* orthorhombic AlGa2In3As6 (Pmm2, orthorhombic): GGA-PBEsol Debye temperature Θ_D from the average sound velocity 281.6 K
* CsAuO (Cmcm): r²SCAN (remark: doubtful: two programs disagree under PBEsol) polarization-averaged long-wavelength refractive index 1.860
* tetragonal CuScMg (I4mm, tetragonal): PET-OMat-S (machine-learned potential) heat of formation -0.1 eV/atom
* trigonal Ga4InBAs6 (P3m1, trigonal): GGA-PBEsol heat of formation -0.1 eV/atom
* CaAuCuSi2 (I-4m2), on the lattice of CaNiCuSi2: GGA-PBEsol basal-plane resistivity due to electron-phonon scattering at 300 K 9.443 uOhm cm, c-axis ρ_e-ph at 300 K 6.421 uOhm cm, electron-phonon coupling constant λ 0.239, electron MFP at 300 K 16.66 nm
* YCrSi (P4/nmm): r²SCAN (remark: not the ground state; doubtful) heat of formation -0.3 eV/atom
* rhombohedral GaIrCaBa (R3m, rhombohedral): PET-OMAD-S (machine-learned potential) lowest optical phonon frequency at Γ (imaginary shown as negative) 64.23 1/cm
* NbCoGa2 (P4/mmm): HSE magnetic moment 0.3 μB/atom
* Mg2PAs3 (Cmc21): GGA-PBEsol mean atomic volume 24 Å^3/atom
* orthorhombic HfSr2O4 (Pbam, orthorhombic), ε_biax = +1.5% in the (001) plane: r²SCAN mean atomic volume 15 Å^3/atom
* D019 Ir3Mo: DFT-LDA N(E) within ~0.2 eV of E_F 0.554 states/eV per atom
* KLiGa2S4 (I-4): r2SCAN+D3(BJ) average ε_∞ 4.439, polarization-averaged long-wavelength refractive index 2.107, extraordinary minus ordinary refractive index -0.054
* hexagonal-diamond germanium (P63/mmc, hexagonal): vdW-DF3-opt2 lowest optical phonon frequency at Γ (imaginary shown as negative) 36.96 1/cm
* tetragonal Al2GaInSb4 (P-4m2, tetragonal): TASK theoretical minimum direct energy gap 1.334 eV
* orthorhombic ordered Mg0.8Zn0.2O (Immm, orthorhombic), ε_biax = -1% in the (010) plane: DFT-LDA total energy per atom referenced to zero strain 2.041 meV per atom, average in-plane stress (tensile positive) -3.638 GPa
* cubic InPtV6 (Pm-3, cubic): r2SCAN+D3(BJ) (remark: doubtful: the average over energy may be far from the value at the Fermi level itself, and can even change the other way) N(E) within ~0.2 eV of E_F 1.223 states/eV per atom